First-principles data

amorphous Ga-Zn oxide (Ga:Zn = 2:1), 48 Ga atoms, defect-free, quenched sample 1 by LAK on r2SCAN geometries (remark: such values missed their lab check; a learned potential made the glass) -> mean absolute C_Q(⁷¹Ga) (all sites) 15.1 MHz, site-averaged magnitude of the ⁷¹Ga NMR quadrupolar coupling C_Q (37 sites with 4 O in the first coordination shell) 15.3 MHz, site-averaged magnitude of the ⁷¹Ga NMR quadrupolar coupling C_Q (11 sites with 5 O in the first coordination shell) 14.2 MHz
amorphous In-Ga oxide (In:Ga = 1:2), 48 Ga atoms, defect-free, quenched sample 1 by r²SCAN (remark: such values missed their lab check; a learned potential made the glass) -> mean absolute C_Q(⁷¹Ga) (all sites) 17.3 MHz, site-averaged magnitude of the ⁷¹Ga NMR quadrupolar coupling C_Q (18 sites with 4 O in the first coordination shell) 16.1 MHz, site-averaged magnitude of the ⁷¹Ga NMR quadrupolar coupling C_Q (27 sites with 5 O in the first coordination shell) 17.4 MHz, site-averaged magnitude of the ⁷¹Ga NMR quadrupolar coupling C_Q (3 sites with 6 O in the first coordination shell) 23.3 MHz
non-crystalline Ga-Zn oxide of metal composition Ga:Zn = 1:1, 36 Ga atoms, undefected host, quenched structure no. 1 by HSE06 on r2SCAN geometries (remark: such values missed their lab check; a learned potential made the glass) -> mean absolute C_Q(⁷¹Ga) (all sites) 16.5 MHz, site-averaged magnitude of the ⁷¹Ga NMR quadrupolar coupling C_Q (30 sites with 4 O in the first coordination shell) 16.6 MHz, site-averaged magnitude of the ⁷¹Ga NMR quadrupolar coupling C_Q (6 sites with 5 O in the first coordination shell) 15.7 MHz
amorphous multicomponent oxide with In, Ga and Zn cations in a mole ratio of 3:1:1, 14 Ga atoms, undefected host, quenched structure no. 4 by LAK on r2SCAN geometries (remark: such values missed their lab check; a learned potential made the glass) -> mean absolute C_Q(⁷¹Ga) (all sites) 20.0 MHz, site-averaged magnitude of the ⁷¹Ga NMR quadrupolar coupling C_Q (12 sites with 4 O in the first coordination shell) 21.3 MHz
amorphous In-Ga oxide (In:Ga = 1:1), 36 Ga atoms, defect-free, quenched sample 4 by LAK on r2SCAN geometries (remark: such values missed their lab check; a learned potential made the glass) -> mean absolute C_Q(⁷¹Ga) (all sites) 15.3 MHz, site-averaged magnitude of the ⁷¹Ga NMR quadrupolar coupling C_Q (27 sites with 4 O in the first coordination shell) 14.9 MHz, site-averaged magnitude of the ⁷¹Ga NMR quadrupolar coupling C_Q (8 sites with 5 O in the first coordination shell) 16.5 MHz
a-InGaZnO4 (cooling rate 270 K/ps), 24 Ga atoms, undefected host, quenched structure no. 2 by LAK on r2SCAN geometries (remark: such values missed their lab check; a learned potential made the glass) -> mean absolute C_Q(⁷¹Ga) (all sites) 16.3 MHz, site-averaged magnitude of the ⁷¹Ga NMR quadrupolar coupling C_Q (21 sites with 4 O in the first coordination shell) 16.1 MHz, site-averaged magnitude of the ⁷¹Ga NMR quadrupolar coupling C_Q (3 sites with 5 O in the first coordination shell) 17.4 MHz
amorphous multicomponent oxide with In, Ga and Zn cations in a mole ratio of 10:1:1, 6 Ga atoms, undefected host, quenched structure no. 4 by r²SCAN (remark: such values missed their lab check; a learned potential made the glass) -> mean absolute C_Q(⁷¹Ga) (all sites) 12.7 MHz, site-averaged magnitude of the ⁷¹Ga NMR quadrupolar coupling C_Q (5 sites with 4 O in the first coordination shell) 13.0 MHz
amorphous multicomponent oxide with In, Ga and Zn cations in a mole ratio of 4:2:3, 16 Ga atoms, undefected host, quenched structure no. 6 by HSE06 on r2SCAN geometries (remark: such values missed their lab check; a learned potential made the glass) -> mean absolute C_Q(⁷¹Ga) (all sites) 16.6 MHz, site-averaged magnitude of the ⁷¹Ga NMR quadrupolar coupling C_Q (10 sites with 4 O in the first coordination shell) 18.2 MHz, site-averaged magnitude of the ⁷¹Ga NMR quadrupolar coupling C_Q (6 sites with 5 O in the first coordination shell) 13.9 MHz
amorphous In-Ga-Zn oxide (In:Ga:Zn = 2:2:1), 28 Ga atoms, defect-free, quenched sample 1 by r²SCAN (remark: such values missed their lab check; a learned potential made the glass) -> mean absolute C_Q(⁷¹Ga) (all sites) 16.7 MHz, site-averaged magnitude of the ⁷¹Ga NMR quadrupolar coupling C_Q (21 sites with 4 O in the first coordination shell) 16.5 MHz, site-averaged magnitude of the ⁷¹Ga NMR quadrupolar coupling C_Q (7 sites with 5 O in the first coordination shell) 17.5 MHz
amorphous In-Ga-Zn oxide (In:Ga:Zn = 3:1:2), 12 Ga atoms, defect-free, quenched sample 5 by LAK on r2SCAN geometries (remark: such values missed their lab check; a learned potential made the glass) -> mean absolute C_Q(⁷¹Ga) (all sites) 17.8 MHz, site-averaged magnitude of the ⁷¹Ga NMR quadrupolar coupling C_Q (10 sites with 4 O in the first coordination shell) 16.2 MHz
amorphous multicomponent oxide with In, Ga and Zn cations in a mole ratio of 2:1:1, 18 Ga atoms, undefected host, quenched structure no. 3 by r2SCAN with semicore states (remark: such values missed their lab check; a learned potential made the glass) -> mean absolute C_Q(⁷¹Ga) (all sites) 16.6 MHz, site-averaged magnitude of the ⁷¹Ga NMR quadrupolar coupling C_Q (12 sites with 4 O in the first coordination shell) 17.4 MHz, site-averaged magnitude of the ⁷¹Ga NMR quadrupolar coupling C_Q (5 sites with 5 O in the first coordination shell) 16.0 MHz
non-crystalline Ga2O3, 72 Ga atoms, undefected host, quenched structure no. 1 by LAK on r2SCAN geometries (remark: such values missed their lab check; a learned potential made the glass) -> mean absolute C_Q(⁷¹Ga) (all sites) 16.2 MHz, site-averaged magnitude of the ⁷¹Ga NMR quadrupolar coupling C_Q (33 sites with 4 O in the first coordination shell) 16.8 MHz, site-averaged magnitude of the ⁷¹Ga NMR quadrupolar coupling C_Q (34 sites with 5 O in the first coordination shell) 15.8 MHz, site-averaged magnitude of the ⁷¹Ga NMR quadrupolar coupling C_Q (5 sites with 6 O in the first coordination shell) 14.5 MHz
amorphous multicomponent oxide with In, Ga and Zn cations in a mole ratio of 1:2:1, 36 Ga atoms, undefected host, quenched structure no. 4 by r2SCAN with semicore states (remark: such values missed their lab check; a learned potential made the glass) -> mean absolute C_Q(⁷¹Ga) (all sites) 17.5 MHz, site-averaged magnitude of the ⁷¹Ga NMR quadrupolar coupling C_Q (25 sites with 4 O in the first coordination shell) 17.7 MHz, site-averaged magnitude of the ⁷¹Ga NMR quadrupolar coupling C_Q (11 sites with 5 O in the first coordination shell) 17.2 MHz
amorphous multicomponent oxide with In, Ga and Zn cations in a mole ratio of 2:3:1, 36 Ga atoms, undefected host, quenched structure no. 1 by LAK on r2SCAN geometries (remark: such values missed their lab check; a learned potential made the glass) -> mean absolute C_Q(⁷¹Ga) (all sites) 16.1 MHz, site-averaged magnitude of the ⁷¹Ga NMR quadrupolar coupling C_Q (27 sites with 4 O in the first coordination shell) 16.4 MHz, site-averaged magnitude of the ⁷¹Ga NMR quadrupolar coupling C_Q (9 sites with 5 O in the first coordination shell) 15.4 MHz
amorphous multicomponent oxide with In, Ga and Zn cations in a mole ratio of 1:4:1, 48 Ga atoms, undefected host, quenched structure no. 1 by r²SCAN (remark: such values missed their lab check; a learned potential made the glass) -> mean absolute C_Q(⁷¹Ga) (all sites) 16.0 MHz, site-averaged magnitude of the ⁷¹Ga NMR quadrupolar coupling C_Q (30 sites with 4 O in the first coordination shell) 15.6 MHz, site-averaged magnitude of the ⁷¹Ga NMR quadrupolar coupling C_Q (15 sites with 5 O in the first coordination shell) 17.8 MHz, site-averaged magnitude of the ⁷¹Ga NMR quadrupolar coupling C_Q (3 sites with 6 O in the first coordination shell) 10.8 MHz
amorphous multicomponent oxide with In, Ga and Zn cations in a mole ratio of 1:1:4, 12 Ga atoms, undefected host, quenched structure no. 2 by HSE06 on r2SCAN geometries (remark: such values missed their lab check; a learned potential made the glass) -> mean absolute C_Q(⁷¹Ga) (all sites) 15.8 MHz, site-averaged magnitude of the ⁷¹Ga NMR quadrupolar coupling C_Q (11 sites with 4 O in the first coordination shell) 15.6 MHz
amorphous Ga-Zn oxide (Ga:Zn = 5:1), 60 Ga atoms, defect-free, quenched sample 2 by r²SCAN (remark: such values missed their lab check; a learned potential made the glass) -> mean absolute C_Q(⁷¹Ga) (all sites) 16.8 MHz, site-averaged magnitude of the ⁷¹Ga NMR quadrupolar coupling C_Q (39 sites with 4 O in the first coordination shell) 17.7 MHz, site-averaged magnitude of the ⁷¹Ga NMR quadrupolar coupling C_Q (21 sites with 5 O in the first coordination shell) 15.3 MHz
non-crystalline In-Ga oxide of metal composition In:Ga = 3:1, no defects introduced by r²SCAN (remark: such values missed their lab check; a learned potential made the glass) -> mean size of the quadrupole coupling C_Q of ⁷¹Ga (highest of 4 quenched samples) 17.5 MHz, scatter (1σ) of the mean size of the quadrupole coupling C_Q of ⁷¹Ga (over 4 quenched samples) 1.1 MHz
amorphous multicomponent oxide with In, Ga and Zn cations in a mole ratio of 5:1:6, 6 Ga atoms, undefected host, quenched structure no. 1 by r²SCAN (remark: such values missed their lab check; a learned potential made the glass) -> mean absolute C_Q(⁷¹Ga) (all sites) 18.5 MHz, site-averaged magnitude of the ⁷¹Ga NMR quadrupolar coupling C_Q (5 sites with 4 O in the first coordination shell) 17.7 MHz
non-crystalline Ga-Zn oxide of metal composition Ga:Zn = 1:5, 12 Ga atoms, undefected host, quenched structure no. 1 by r2SCAN with semicore states (remark: such values missed their lab check; a learned potential made the glass) -> mean absolute C_Q(⁷¹Ga) (all sites) 18.6 MHz, site-averaged magnitude of the ⁷¹Ga NMR quadrupolar coupling C_Q (11 sites with 4 O in the first coordination shell) 19.4 MHz
non-crystalline Ga-Zn oxide of metal composition Ga:Zn = 1:2, 24 Ga atoms, undefected host, quenched structure no. 1 by r²SCAN (remark: such values missed their lab check; a learned potential made the glass) -> mean absolute C_Q(⁷¹Ga) (all sites) 14.7 MHz, site-averaged magnitude of the ⁷¹Ga NMR quadrupolar coupling C_Q (21 sites with 4 O in the first coordination shell) 14.7 MHz, site-averaged magnitude of the ⁷¹Ga NMR quadrupolar coupling C_Q (3 sites with 5 O in the first coordination shell) 14.9 MHz